r2SCAN+rVV10 predicts that LiPO3 (R-3) has a lowest optical phonon frequency at Γ of 53 cm⁻¹ and a max. Gamma-point phonon frequency (incl. LO/TO splitting) of 1317 cm⁻¹.

r2SCAN+rVV10 gives NaAlS2 (I-42d) a lowest optical phonon frequency at Γ of 99 cm⁻¹, a max. Gamma-point phonon frequency (incl. LO/TO splitting) of 529 cm⁻¹ and an average polar-mode frequency ⟨ω⟩ of 158 cm⁻¹.

r2SCAN+rVV10 gives Ga3IrTeS2 (Cm) a lowest optical phonon frequency at Γ of 95 cm⁻¹ and a max. Gamma-point phonon frequency (incl. LO/TO splitting) of 364 cm⁻¹.

r2SCAN+rVV10 predicts that InTeBr (P21/c) has a lowest optical phonon frequency at Γ of 29 cm⁻¹, a max. Gamma-point phonon frequency (incl. LO/TO splitting) of 224 cm⁻¹ and a smallest eigenvalue of the total (electronic + ionic) static dielectric tensor of 5.77.

r2SCAN+rVV10 predicts that Cs2S2O3·H2O (C2/m) has a lowest optical phonon frequency at Γ of 40 cm⁻¹ and a max. Gamma-point phonon frequency (incl. LO/TO splitting) of 3512 cm⁻¹.

r2SCAN+rVV10 predicts that K5Ti3O6F5 (P21) has a lowest optical phonon frequency at Γ of 17 cm⁻¹ and a max. Gamma-point phonon frequency (incl. LO/TO splitting) of 828 cm⁻¹.

r2SCAN+rVV10 predicts that Cs2MoO2S2 (C2/c) has a lowest optical phonon frequency at Γ of 26 cm⁻¹ and a max. Gamma-point phonon frequency (incl. LO/TO splitting) of 911 cm⁻¹.

r2SCAN+rVV10 predicts that K2Na(BF4)3 (P213) has a lowest optical phonon frequency at Γ of -29 cm⁻¹ and a max. Gamma-point phonon frequency (incl. LO/TO splitting) of 1157 cm⁻¹.